Calculated properties

| Crystal | Space group | System | Functional | Remark | E_vac − EF [eV] |
|---|---|---|---|---|---|
| Y2PTe | R-3m | (11-20)-oriented surface, 6.1 Å film | LDA | - | 3.65 |
| CoZr2Si | Pmc21 | (010)-oriented surface, 10.6 Å film | r²SCAN | - | 3.72 |
| NbHf2Te6 | C2/m | 2D sheet, 2 layers | LDA | - | 4.95 |
| WHfN | P3m1 | (11-20)-oriented surface, 7.8 Å film | HSE06 | - | 3.22 |
| Ti2TaMo6 | C2/m | (001) surface, 8.2 Å film | HSE06 | - | 3.71 |
| Cu2LaP2 | I4/mmm | (100)-oriented surface, 11.6 Å film | r²SCAN | - | 3.94 |
| MoTe2 (molybdenum ditelluride) | - | Al_Mo defect in a sheet, 25% Al | MS0 | doubtful | 4.77 |
| Ga4CoRh2La | R-3m | (11-20)-oriented surface, 8.3 Å film | r²SCAN | - | 4.07 |
| MnCo3B2 | Fmm2 | (110) surface, 7.2 Å film | r²SCAN | - | 4.35 |
| Al2GaC | P63/mmc | (10-10)-oriented surface, 10.6 Å film | GGA-PBEsol | - | 4.15 |
| Ir3Hf2Mg | P4/mmm | (110)-oriented surface, 8.9 Å film | MGGAC | - | 4.51 |
| NiIr2Ge4 | - | (001)-oriented film, about 11 Å thick (on the ordered crystal's own axes), with Co for the outermost Ir | GGA-PBEsol | - | 4.60 |
| PtAu3 | R-3m | (11-20) surface, 4.3 Å film | GGA-PBEsol | - | 5.18 |
| AuRu2Y3 | P4/mmm | (110)-oriented surface, 12.0 Å film | HISS | - | 3.49 |
| Nb11Mo | Cmmm | (010) surface, 6.9 Å film | HSE03 | - | 4.69 |
| Cu2La | I41/amd | (100)-oriented surface, 11.9 Å film | r2SCAN+SOC | - | 3.16 |
| ordered YPt2In0.5Al0.5 | - | (10-10)-oriented film, about 8 Å thick, with Co for the outermost Pt | MS0 | doubtful | 3.45 |
| CoHfSi | Pnma | (001)-oriented surface, 7.0 Å film | r²SCAN | - | 3.71 |
| MoV4 | R-3m | (0001)-oriented surface, 17.4 Å film | HSE12s | - | 3.90 |
| MnNi3 | R-3m | (0001) surface, 10.1 Å film | GGA-PBEsol | - | 5.02 |
| Ta5Mo | C2/m | (100) surface, 14.7 Å film | MVS | - | 3.67 |
| ordered Ta1.5Nb1.5Pt | R32 | (10-10)-oriented surface, 4.2 Å film | HSE03 | - | 3.90 |
| AuPd3Fe2 | P4/mmm | (110)-oriented surface, 7.7 Å film | GGA-PBEsol | - | 4.88 |
| ZnY6Se5 | C2/m | (010)-oriented surface, 12.1 Å film | r²SCAN | - | 2.61 |
| Au6La | C2/c | (001)-oriented surface, 8.9 Å film | HSE06 | - | 4.67 |
| IrRuTaMg | F-43m | (110)-oriented surface, 6.6 Å film | GGA-PBEsol | - | 4.38 |
| SnAu3Ag | C2/c | (110)-oriented surface, 9.1 Å film | LDA | - | 4.94 |
| NiCo2Fe | R3m | (11-20)-oriented surface, 4.9 Å film | BLYP | - | 3.57 |
| Ru4VGe3 | I4/mmm | (100)-oriented surface, 10.6 Å film | GGA-PBEsol | - | 4.74 |
| PtRhW | Imm2 | (100)-oriented surface, 4.1 Å film | r²SCAN | - | 4.63 |
| Cu9Ag | P4/mmm | (101)-oriented surface, 7.7 Å film | HSEsol | - | 4.37 |
| La6SbTe3S2 | C2/m | (010)-oriented surface, 19.6 Å film | BEEF-vdW | - | 2.78 |